AM05 run on lead bromide (space group P-3m1) (remark: doubtful: it includes the strain energy of another functional's geometry) finished: energy per atom referenced to form 1 in space group R-3m = 2.67 meV per atom